Relaxed structures from a DFT study of Mg on Al's site near the interface of amorphous Al2O3 on amorphous InGa3Zn2O8

They can include metastable forms and reference structures, such as a clean host or a free molecule. Learned potentials proposed many of the starting structures, and made any amorphous part.

A periodic cell (Al51Ga30In10MgO158Zn20, charge -1), relaxed in HSE06:
270
Lattice="11 0 0 0 11 0 0 0 25.3497" pbc="T T T"
Ga 8.37 3.934 0.219
O 7.861 9.359 0.222
O 0.272 9.896 0.266
In 2.525 3.896 0.398
Zn 7.529 0.304 0.695
Zn 3.583 0.686 0.666
O 5.615 7.189 0.721
Ga 5.536 5.24 0.948
Ga 9.577 9.081 0.921
Ga 3.423 7.33 0.989
O 3.678 5.464 1.116
O 8.94 5.488 1.148
O 5.771 3.184 1.193
In 10.969 6.184 1.242
O 1.499 7.714 1.179
O 8.985 2.857 1.594
O 0.33 0.986 1.726
O 2.957 2.306 1.672
Zn 10.934 2.876 1.652
O 3.273 10.124 1.738
Zn 1.427 9.707 1.881
O 8.973 10.54 2.137
O 6.277 0.354 2.189
O 0.734 4.479 2.348
O 9.866 7.798 2.322
Ga 6.042 2.099 2.61
O 5.974 5.515 2.786
Zn 8.294 6.41 2.773
O 3.916 7.819 2.751
Ga 10.276 0.389 3.135
O 7.238 8.001 3.102
Zn 8.7 3.662 3.283
Ga 5.6 7.294 3.314
Ga 2.823 2.028 3.46
Ga 3.836 9.88 3.452
In 7.279 10.008 3.472
O 0.369 9.846 3.585
O 7.283 2.445 3.926
O 4.651 2.541 3.854
Zn 4.763 4.579 3.911
O 0.936 6.731 3.889
Ga 10.705 8.088 3.954
O 2.857 0.362 4.128
Ga 1.259 4.816 4.087
O 10.001 1.843 4.284
O 8.681 5.235 4.303
Zn 2.789 7.142 4.306
O 5.407 9.75 4.375
O 1.764 2.961 4.585
O 3.094 5.22 4.659
O 8.621 10.676 4.941
O 2.944 8.928 5.012
O 5.119 7.221 5.14
Zn 1.59 10.355 5.122
Ga 8.293 1.516 5.206
Ga 5.464 2.452 5.567
O 5.895 4.256 5.616
O 10.011 8.028 5.617
O 0.512 4.696 5.823
Zn 10.679 2.91 5.915
Ga 4.601 8.851 5.965
O 6.626 1.145 6.098
In 7.791 4.979 6.208
Zn 4.788 5.863 6.408
O 8.734 2.849 6.493
In 2.409 3.858 6.558
Zn 10.741 6.35 6.575
O 4.035 2.452 6.739
In 9.114 9.58 6.705
O 0.558 10.311 6.693
O 4.533 10.443 6.976
O 7.092 9.178 7.217
O 9.181 5.73 7.445
O 1.337 7.085 7.429
Ga 6.299 10.815 7.387
O 0.937 2.486 7.491
O 6.301 6.026 7.635
O 3.613 5.105 7.726
Zn 1.452 0.608 7.814
O 4.216 8.056 7.779
Ga 0.854 8.764 7.772
O 8.867 0.256 8.098
Ga 4.444 1.929 8.446
In 8.049 2.218 8.492
O 10.113 8.827 8.454
O 6.13 1.179 8.688
Zn 2.863 6.712 8.692
Ga 3.855 9.798 8.662
In 6.179 7.829 8.778
O 3.16 0.738 8.878
Ga 5.464 4.847 8.94
O 2.025 9.555 8.891
O 7.134 4.007 9.03
Zn 8.803 5.127 9.221
Ga 0.385 2.77 9.317
O 9.641 3.229 9.503
O 4.519 3.314 9.637
O 5.498 9.723 9.592
O 0.268 0.88 9.714
O 1.682 4.002 9.772
Ga 9.598 10.963 9.809
Ga 9.507 7.912 9.918
O 4.893 6.305 9.968
O 7.787 7.32 9.969
O 10.083 6.232 10.326
Zn 1.95 0.072 10.389
Zn 6.298 0.254 10.568
O 8.222 1.032 10.569
O 2.113 6.949 10.585
Ga 3.112 3.374 10.817
O 9.796 9.486 10.977
In 0.761 5.395 11.151
O 3.025 9.805 11.314
O 2.495 1.77 11.486
In 9.174 2.601 11.702
O 0.104 3.393 11.848
Zn 7.877 6.32 11.754
Ga 4.479 6.363 11.777
Ga 2.221 8.29 11.876
O 3.608 4.671 12.038
O 5.338 1.015 12.074
O 8.248 4.463 12.178
O 6.112 6.922 12.411
Zn 3.669 0.183 12.533
Ga 1.083 1.667 12.775
Ga 9.883 9.13 12.842
O 10.313 1.087 12.852
O 3.517 7.474 12.962
O 8.53 7.862 12.951
O 0.672 8.417 12.995
O 0.648 5.752 13.15
Ga 6.201 1.864 13.417
O 1.961 0.107 13.476
O 8.038 2.103 13.613
Ga 6.773 8.236 13.563
O 5.987 3.669 13.683
Mg 0.09 4.087 13.797
Zn 4.08 4.107 13.795
O 6.603 10.032 13.797
Al 7.809 4.108 13.864
O 1.5 2.833 14.064
Al 0.734 7.078 14.211
O 9.71 10.024 14.441
Ga 9.465 0.953 14.583
O 9.415 4.09 14.716
O 7.461 5.659 14.783
Al 3.749 7.507 14.809
O 4.22 5.716 15.015
O 5.545 1.362 15.128
O 5.775 7.636 15.1
O 3.382 9.318 15.068
Al 2.013 10.496 15.101
O 2.103 6.795 15.239
O 10.367 7.272 15.287
Al 6.511 10.847 15.323
O 3.358 3.451 15.57
Al 5.878 5.813 15.647
Al 8.827 6.438 15.681
Al 1.521 2.523 15.816
O 8.094 0.387 15.925
O 10.565 1.935 15.86
Al 2.583 5.146 15.889
Al 9.983 8.972 15.917
O 0.707 9.661 16.026
O 2.328 0.947 16.05
O 0.913 4.289 16.116
O 8.313 8.171 16.086
Al 4.851 2.701 16.185
Al 9.825 3.562 16.406
O 5.872 4.135 16.485
O 5.78 9.809 16.519
Al 6.64 8.214 16.736
Al 4.104 9.378 16.7
O 8.142 2.877 17.024
O 9.017 5.207 16.983
O 4.086 7.671 16.993
O 6.692 6.386 17.21
Al 7.366 4.438 17.39
Al 8.058 1.21 17.495
O 2.706 5.342 17.631
O 4.412 1.937 17.672
O 2.969 10.198 17.653
O 1.639 2.529 17.804
Al 1.21 9.632 17.753
Al 2.776 1.025 17.911
O 10.273 9.116 18.106
O 10.4 3.471 18.21
Al 1.242 4.359 18.188
Al 2.951 7.008 18.155
O 1.484 7.975 18.239
O 6.633 0.614 18.348
O 9.466 0.819 18.489
Al 0.034 1.814 18.547
O 6.941 8.555 18.464
O 0.983 0.198 18.598
O 0.194 5.755 18.563
Al 9.552 5.082 18.95
Al 7.333 6.85 18.938
Al 10.835 7.451 18.951
O 7.578 4.803 19.11
O 9.076 6.884 19.121
Al 5.232 1.554 19.22
Al 9.56 10.249 19.34
Al 6.479 10.07 19.388
O 3.501 0.934 19.674
O 4.831 9.366 19.674
O 3.553 6.833 19.787
O 1.942 4.271 20.024
O 6.046 2.925 20.134
O 6.053 6.465 20.115
O 8.063 10.077 20.23
O 0.563 1.887 20.266
Al 1.077 0.144 20.478
Al 6.233 4.719 20.523
O 5.825 0.48 20.639
O 2.199 9.742 20.604
O 9.87 4.708 20.674
O 0.284 7.498 20.671
Al 4.999 7.846 20.656
Al 3.868 10.475 20.679
Al 3.014 5.494 20.777
O 10.532 10.317 20.777
Al 1.396 3.062 21.205
O 4.444 4.611 21.377
Al 6.66 1.845 21.478
Al 0.139 5.828 21.514
Al 1.824 8.143 21.527
O 6.337 8.6 21.641
O 1.896 6.247 21.913
O 3.681 8.209 21.899
Al 7.702 9.579 21.892
O 8.335 2.353 21.98
O 7.269 4.883 22.038
Al 8.96 4.229 22.142
O 2.763 2.456 22.234
O 1.096 0.385 22.28
O 0.506 3.988 22.384
O 4.004 10.944 22.483
Al 4.209 3.396 22.643
Al 10.719 10.168 22.588
O 9.188 9.057 22.721
O 5.705 2.467 22.843
O 9.878 6.038 22.76
O 7.201 0.095 22.866
Al 2.564 0.834 23.031
O 0.9 8.814 23.036
Al 6.652 5.772 23.445
O 5.085 6.402 23.449
Al 8.519 1.356 23.46
Al 9.332 7.474 23.541
Al 4.291 7.92 23.492
Al 5.465 10.808 23.515
O 10.024 0.479 23.87
O 9.323 3.787 23.939
O 7.662 7.111 24.035
Al 0.089 3.976 24.054
O 5.452 9.154 24.159
O 4.098 3.484 24.406
O 2.957 8.024 24.643
O 2.149 0.568 24.687
Al 5.76 2.596 24.759
O 6.694 4.589 24.832
Al 1.122 8.386 24.777
O 5.171 0.867 24.896
O 7.581 1.913 24.864
O 0.965 5.152 25.014
O 10.337 7.702 24.987
O 0.557 2.6 25.06
Al 6.65 8.19 25.055
Al 0.435 0.756 25.207

A periodic cell (Al51Ga30In10MgO158Zn20, net moment 1 μB), relaxed in HSE06:
270
Lattice="11 0 0 0 11 0 0 0 25.3497" pbc="T T T"
O 7.856 9.367 0.187
Ga 8.325 3.949 0.259
O 0.262 9.909 0.255
In 2.505 3.911 0.433
Zn 7.522 0.301 0.633
O 5.571 7.21 0.63
Zn 3.579 0.687 0.681
Ga 5.52 5.255 0.925
Ga 9.572 9.087 0.912
Ga 3.442 7.364 0.955
O 3.671 5.489 1.093
O 8.964 5.508 1.085
O 1.513 7.736 1.145
O 5.801 3.202 1.179
In 10.996 6.203 1.238
O 8.992 2.87 1.591
O 2.977 2.304 1.668
Zn 10.936 2.868 1.692
O 3.281 10.097 1.706
O 0.342 0.983 1.751
Zn 1.427 9.715 1.876
O 8.992 10.549 2.098
O 6.296 0.363 2.153
O 0.796 4.474 2.296
O 9.885 7.8 2.307
Ga 6.071 2.103 2.593
O 6.008 5.538 2.736
Zn 8.307 6.403 2.737
O 3.951 7.82 2.726
O 7.264 8.017 3.008
Ga 10.271 0.372 3.158
Zn 8.739 3.639 3.312
Ga 5.639 7.312 3.298
Ga 3.87 9.864 3.415
In 7.316 10.022 3.429
Ga 2.858 2.021 3.457
O 0.386 9.837 3.587
O 4.681 2.549 3.832
O 0.971 6.729 3.815
O 7.302 2.441 3.921
Zn 4.824 4.59 3.895
Ga 10.729 8.071 3.945
Ga 1.298 4.821 4.044
O 2.902 0.345 4.105
O 10.016 1.891 4.252
O 8.723 5.252 4.272
Zn 2.821 7.134 4.261
O 5.452 9.723 4.325
O 1.785 2.962 4.561
O 3.132 5.22 4.622
O 8.707 10.687 4.878
O 3 8.902 4.992
O 5.207 7.197 5.119
Zn 1.641 10.316 5.094
Ga 8.334 1.523 5.209
Ga 5.515 2.449 5.536
O 5.943 4.255 5.587
O 10.093 8.023 5.638
O 0.559 4.731 5.782
Zn 10.709 2.959 5.87
Ga 4.675 8.832 5.916
O 6.671 1.124 6.056
In 7.855 4.985 6.187
Zn 4.872 5.853 6.408
O 8.768 2.87 6.5
In 2.478 3.892 6.491
Zn 10.801 6.343 6.61
O 4.071 2.438 6.7
In 9.181 9.593 6.672
O 0.677 10.307 6.716
O 4.627 10.417 6.938
O 7.177 9.159 7.22
Ga 6.393 10.81 7.355
O 0.975 2.542 7.452
O 9.248 5.689 7.465
O 1.357 7.078 7.527
O 6.388 5.966 7.636
Zn 1.566 0.698 7.67
O 3.669 5.094 7.712
O 4.319 8.02 7.71
Ga 0.922 8.784 7.818
O 8.892 0.291 8.025
Ga 4.482 1.907 8.405
In 8.095 2.237 8.517
O 10.172 8.949 8.52
Zn 2.978 6.738 8.642
Ga 3.951 9.752 8.594
O 6.168 1.161 8.665
O 3.192 0.688 8.787
In 6.266 7.794 8.752
Ga 5.523 4.811 8.956
O 2.172 9.391 8.976
Ga 0.414 2.744 9.239
O 7.194 3.993 9.17
Zn 8.848 5.159 9.257
O 4.524 3.277 9.622
O 5.535 9.664 9.609
O 0.309 0.858 9.68
O 9.713 3.226 9.664
Ga 9.654 10.894 9.715
O 1.649 3.95 9.904
O 4.947 6.303 9.917
Ga 9.579 7.901 9.926
O 7.88 7.22 9.953
O 10.268 6.258 10.263
Zn 1.996 10.982 10.257
Zn 6.356 0.221 10.524
O 8.271 0.97 10.531
O 2.408 6.955 10.743
Ga 3.141 3.307 10.829
O 9.794 9.463 11.004
In 0.917 5.504 11.178
O 2.535 1.655 11.44
O 2.984 9.859 11.432
In 9.139 2.539 11.706
Zn 7.776 6.315 11.749
Ga 4.322 6.447 11.673
O 5.402 1.029 12.035
O 3.591 4.673 12.005
Ga 2.234 8.354 12.013
O 0.12 3.562 12.104
O 8.302 4.468 12.202
O 6.008 6.924 12.383
Zn 3.78 0.179 12.537
Ga 1.148 1.366 12.691
O 10.361 1.058 12.808
Ga 9.809 9.109 12.841
O 8.452 7.85 12.98
O 1.158 3.184 13.091
O 3.51 7.511 13.072
O 0.665 8.54 13.084
O 0.582 5.913 13.152
Ga 6.231 1.805 13.428
Ga 6.674 8.22 13.549
O 8.07 1.987 13.581
O 2.123 0.208 13.661
O 6.034 3.622 13.689
Zn 4.194 4.192 13.723
O 6.517 10.014 13.826
Al 7.766 4.163 13.854
Mg 10.957 4.373 14.015
Al 0.72 7.188 14.273
O 9.653 10.029 14.44
Ga 9.418 0.925 14.558
O 9.284 4.018 14.767
O 7.416 5.69 14.794
Al 3.737 7.524 14.888
O 4.177 5.688 15.044
O 5.509 1.34 15.128
O 5.731 7.623 15.142
O 3.378 9.318 15.18
Al 2.039 10.487 15.249
O 2.072 6.818 15.294
O 10.314 7.277 15.329
O 3.25 3.357 15.382
Al 6.46 10.816 15.36
Al 5.834 5.817 15.676
Al 8.747 6.475 15.746
O 10.58 1.968 15.789
O 0.92 4.245 15.755
Al 2.542 5.122 15.812
Al 9.926 8.994 15.927
O 8.053 0.375 15.95
Al 1.413 2.535 16
O 2.232 1.005 16.119
Al 4.759 2.672 16.147
O 8.273 8.198 16.146
O 0.645 9.677 16.059
Al 9.653 3.495 16.437
O 5.784 4.119 16.483
O 5.747 9.787 16.572
Al 6.604 8.209 16.792
Al 4.087 9.347 16.839
O 8.947 5.18 16.994
O 4.047 7.622 17.031
O 8.043 2.842 17.065
O 6.664 6.36 17.231
Al 7.271 4.421 17.42
Al 7.958 1.166 17.539
O 2.601 5.276 17.576
O 2.867 10.22 17.625
O 4.34 1.947 17.671
O 1.582 2.614 17.844
Al 1.128 9.633 17.803
Al 2.717 1.034 17.966
Al 2.862 6.951 18.133
O 10.35 3.473 18.177
O 1.431 7.963 18.245
O 10.246 9.134 18.161
O 6.554 0.571 18.384
Al 1.25 4.372 18.392
O 9.425 0.841 18.478
O 6.889 8.509 18.524
O 0.936 0.249 18.605
Al 10.954 1.832 18.607
O 0.16 5.747 18.56
Al 9.502 5.081 18.939
Al 7.285 6.816 18.99
Al 10.787 7.449 18.978
O 7.537 4.78 19.131
O 9.036 6.869 19.113
Al 5.191 1.53 19.229
Al 9.532 10.29 19.365
O 4.675 9.346 19.539
Al 6.403 9.974 19.53
O 3.405 0.954 19.686
O 3.491 6.773 19.752
O 1.929 4.28 20.098
O 5.983 6.414 20.13
O 6.033 2.852 20.177
O 8.048 10.197 20.234
O 0.522 1.929 20.288
Al 1.061 0.173 20.498
Al 4.917 7.834 20.548
O 5.672 0.413 20.633
Al 6.183 4.654 20.554
O 2.146 9.752 20.594
O 9.868 4.718 20.656
O 0.235 7.483 20.694
Al 3.839 10.475 20.671
O 10.514 10.354 20.791
Al 3.007 5.511 20.854
Al 1.382 3.048 21.271
O 6.323 8.74 21.328
O 4.414 4.573 21.389
Al 1.774 8.173 21.534
Al 6.653 1.704 21.551
Al 0.115 5.822 21.556
O 3.661 8.216 21.839
O 8.332 2.385 21.939
O 1.866 6.276 21.95
Al 7.673 9.657 21.885
O 7.249 4.886 22.03
Al 8.926 4.236 22.094
O 1.066 0.433 22.285
O 2.743 2.459 22.275
O 0.48 4.008 22.4
O 3.941 10.926 22.49
Al 10.676 10.224 22.608
Al 4.201 3.379 22.675
O 9.146 9.092 22.718
O 7.08 0.152 22.76
O 9.82 5.991 22.793
O 5.686 2.454 22.858
O 0.865 8.856 23.024
Al 2.537 0.831 23.058
O 5.064 6.414 23.336
Al 6.628 5.788 23.423
Al 4.265 7.923 23.444
Al 9.31 7.49 23.529
Al 5.425 10.833 23.491
Al 8.729 1.74 23.553
O 10.034 0.565 23.895
O 9.313 3.611 23.912
O 7.626 7.149 23.967
O 5.479 9.144 24.032
Al 0.085 3.975 24.077
O 4.093 3.492 24.43
O 2.949 8.053 24.598
O 2.138 0.564 24.707
Al 5.74 2.579 24.766
O 6.7 4.634 24.817
Al 1.113 8.414 24.765
O 5.159 0.851 24.902
O 7.558 1.949 24.866
O 0.952 5.175 24.99
O 10.329 7.719 24.961
Al 6.638 8.218 25.016
O 0.57 2.614 25.082
Al 0.44 0.766 25.247

A periodic cell (Al51Ga30In10MgO158Zn20, net moment 1 μB), relaxed in HSE06:
270
Lattice="11 0 0 0 11 0 0 0 25.3497" pbc="T T T"
Ga 8.375 3.937 0.222
O 7.872 9.372 0.216
O 0.281 9.903 0.267
In 2.531 3.9 0.411
Zn 7.55 0.319 0.704
Zn 3.602 0.685 0.679
O 5.607 7.192 0.684
Ga 9.586 9.088 0.921
Ga 5.543 5.245 0.952
Ga 3.439 7.335 0.989
O 3.686 5.468 1.122
O 8.951 5.491 1.142
O 5.79 3.194 1.197
In 10.98 6.191 1.244
O 1.512 7.72 1.178
O 8.99 2.857 1.594
O 0.343 0.991 1.735
O 2.974 2.306 1.673
Zn 10.937 2.878 1.659
O 3.285 10.118 1.738
Zn 1.438 9.706 1.883
O 8.979 10.547 2.135
O 6.282 0.36 2.186
O 0.75 4.48 2.337
O 9.87 7.802 2.316
Ga 6.045 2.104 2.613
O 5.984 5.526 2.785
Zn 8.297 6.415 2.762
O 3.93 7.816 2.754
Ga 10.283 0.389 3.136
O 7.242 8.007 3.081
Zn 8.696 3.666 3.278
Ga 5.611 7.3 3.335
Ga 2.827 2.024 3.458
Ga 3.845 9.877 3.453
In 7.282 10.011 3.464
O 0.371 9.844 3.583
O 4.652 2.547 3.853
O 7.283 2.451 3.93
Zn 4.767 4.586 3.905
O 0.935 6.73 3.876
Ga 10.704 8.088 3.95
O 2.866 0.359 4.13
Ga 1.26 4.818 4.077
O 9.999 1.841 4.283
O 8.686 5.241 4.295
Zn 2.787 7.141 4.292
O 5.416 9.739 4.376
O 1.762 2.961 4.574
O 3.095 5.221 4.658
O 8.618 10.675 4.939
O 2.951 8.919 5.009
Zn 1.596 10.345 5.114
Ga 8.292 1.516 5.207
O 5.141 7.213 5.154
Ga 5.464 2.455 5.562
O 5.892 4.26 5.616
O 10.008 8.02 5.613
O 0.508 4.695 5.811
Zn 10.682 2.909 5.883
Ga 4.605 8.841 5.965
O 6.625 1.148 6.097
In 7.79 4.981 6.19
Zn 4.785 5.859 6.421
O 8.732 2.853 6.496
In 2.416 3.863 6.531
Zn 10.732 6.34 6.565
O 4.031 2.448 6.73
In 9.099 9.568 6.693
O 0.557 10.299 6.682
O 4.528 10.432 6.973
O 7.078 9.168 7.215
O 9.168 5.731 7.447
O 1.319 7.069 7.436
Ga 6.295 10.812 7.372
O 0.942 2.477 7.455
O 3.602 5.095 7.731
O 6.298 6 7.654
Zn 1.466 0.599 7.773
O 4.209 8.038 7.775
Ga 0.843 8.753 7.76
O 8.843 0.249 8.081
Ga 4.426 1.917 8.437
O 10.101 8.822 8.447
In 8.032 2.214 8.483
O 6.113 1.169 8.681
Zn 2.837 6.694 8.697
Ga 3.847 9.781 8.652
In 6.165 7.82 8.772
O 3.14 0.725 8.863
O 2.021 9.526 8.886
Ga 5.451 4.831 8.951
O 7.123 3.989 9.088
Ga 0.377 2.751 9.247
Zn 8.774 5.123 9.21
O 9.644 3.224 9.509
O 4.491 3.3 9.635
O 5.473 9.704 9.604
O 0.244 0.873 9.683
O 1.63 3.987 9.793
Ga 9.581 10.949 9.785
Ga 9.489 7.897 9.899
O 4.869 6.295 9.971
O 7.764 7.325 9.977
Zn 1.91 0.044 10.355
O 10.029 6.215 10.369
Zn 6.28 0.245 10.546
O 8.207 1.023 10.553
O 2.059 6.916 10.6
Ga 3.078 3.358 10.806
O 9.789 9.473 10.96
In 0.712 5.37 11.192
O 2.971 9.789 11.314
O 2.458 1.748 11.465
In 9.184 2.606 11.649
Ga 4.478 6.344 11.773
Zn 7.899 6.306 11.75
O 0.097 3.393 11.947
Ga 2.191 8.265 11.869
O 5.286 0.999 12.045
O 3.582 4.659 12.033
O 8.252 4.44 12.202
O 6.115 6.871 12.436
Zn 3.608 0.182 12.497
O 10.279 1.068 12.799
Ga 1.054 1.669 12.763
Ga 9.879 9.11 12.81
O 3.518 7.472 12.944
O 8.52 7.854 12.952
O 0.655 8.406 13.013
O 0.571 5.748 13.203
Ga 6.125 1.836 13.389
O 1.922 0.105 13.482
Ga 6.767 8.242 13.531
O 7.964 2.064 13.559
O 5.944 3.65 13.703
Al 7.752 4.034 13.837
Zn 4.029 4.097 13.784
O 6.587 10.035 13.787
Mg 0.178 4.055 13.892
O 1.62 2.808 14.042
Al 0.696 7.085 14.244
Ga 9.317 0.899 14.444
O 9.676 10.017 14.406
O 9.42 3.855 14.737
O 7.549 5.591 14.795
Al 3.749 7.517 14.771
O 4.222 5.724 15.006
O 5.523 1.356 15.126
O 5.804 7.616 15.088
O 3.368 9.315 15.076
Al 2 10.505 15.102
O 2.102 6.827 15.237
O 10.336 7.292 15.337
Al 6.481 10.838 15.319
O 10.398 2.02 15.648
O 3.401 3.475 15.62
Al 5.905 5.8 15.605
Al 1.742 2.608 15.8
Al 8.766 6.529 15.782
O 8.063 0.394 15.91
Al 2.6 5.205 15.899
Al 9.967 9.012 15.907
O 0.95 4.289 16.04
O 0.675 9.706 16.035
O 2.314 0.958 16.061
O 8.288 8.249 16.115
Al 4.895 2.699 16.203
Al 9.78 3.563 16.5
O 5.888 4.148 16.482
O 5.756 9.81 16.516
Al 4.087 9.374 16.71
Al 6.601 8.226 16.755
O 9.04 5.195 16.963
O 4.131 7.67 17.019
O 8.125 2.878 17.078
O 6.768 6.384 17.17
Al 7.363 4.456 17.408
Al 8.044 1.193 17.499
O 2.709 5.361 17.639
O 2.949 10.201 17.646
O 4.423 1.933 17.678
O 1.651 2.554 17.794
Al 1.194 9.642 17.766
Al 2.781 1.02 17.935
O 10.298 9.13 18.134
O 10.418 3.458 18.217
Al 1.281 4.372 18.242
Al 2.973 7.027 18.173
O 1.496 7.977 18.224
O 6.635 0.595 18.356
O 9.503 0.828 18.442
O 6.922 8.542 18.48
O 1.002 0.223 18.616
Al 0.064 1.825 18.611
O 0.199 5.748 18.556
Al 9.559 5.099 18.983
Al 7.345 6.857 18.96
Al 10.858 7.455 18.955
O 7.603 4.824 19.116
O 9.092 6.894 19.102
Al 5.244 1.546 19.233
Al 9.584 10.272 19.347
Al 6.476 10.053 19.432
O 3.503 0.935 19.682
O 4.808 9.371 19.655
O 3.558 6.838 19.802
O 1.96 4.281 20.04
O 6.069 2.921 20.133
O 6.049 6.456 20.107
O 8.088 10.112 20.219
O 0.587 1.905 20.301
Al 1.1 0.152 20.506
Al 6.231 4.714 20.543
O 5.827 0.475 20.646
Al 5.004 7.854 20.647
O 2.2 9.742 20.602
O 9.89 4.71 20.686
O 0.305 7.49 20.672
Al 3.871 10.469 20.694
Al 3.033 5.506 20.804
O 10.545 10.347 20.789
Al 1.423 3.077 21.24
O 4.455 4.6 21.376
Al 6.677 1.836 21.489
Al 0.158 5.833 21.546
Al 1.836 8.153 21.54
O 6.372 8.64 21.555
O 1.916 6.262 21.935
O 3.699 8.238 21.896
Al 7.73 9.605 21.886
O 8.352 2.365 21.977
O 7.279 4.892 22.038
Al 8.965 4.236 22.152
O 1.12 0.391 22.296
O 2.78 2.464 22.253
O 0.53 4.016 22.399
O 4.015 10.954 22.487
Al 10.731 10.183 22.605
Al 4.227 3.401 22.66
O 9.202 9.069 22.719
O 5.719 2.471 22.846
O 9.877 6.046 22.764
O 7.215 0.119 22.852
O 0.909 8.821 23.038
Al 2.584 0.842 23.053
Al 6.66 5.782 23.447
O 5.095 6.411 23.391
Al 8.541 1.381 23.466
Al 9.338 7.485 23.545
Al 4.299 7.925 23.493
Al 5.48 10.824 23.515
O 10.039 0.491 23.872
O 9.335 3.782 23.939
O 7.665 7.127 24.026
Al 0.1 3.981 24.069
O 5.479 9.159 24.124
O 4.114 3.494 24.417
O 2.969 8.031 24.641
O 2.164 0.571 24.703
Al 5.772 2.603 24.768
O 6.702 4.6 24.83
Al 1.133 8.392 24.782
O 5.183 0.873 24.898
O 7.592 1.924 24.866
O 0.977 5.161 25.016
O 10.347 7.71 24.986
O 0.571 2.604 25.066
Al 6.661 8.205 25.053
Al 0.451 0.761 25.221
